Calculated properties

Compound	Case	Method	Remark	Bader charge on the attacked Y atom [e]	Bader charge of the leaving oxygen [e]
a-Y$_2$O$_3$	reaction Y-O + NH3 → Y-NH2 + H-O of one molecule with one Y-O bond, at a typical 2.16 Å Y–O bond (attacked Y with CN = 6 to O, leaving O bound to 4 Y, angles 87°, 100° and 105° to the bond), bare site without the molecule	r2SCAN+rVV10	a learned potential made the glass	2.19	-1.44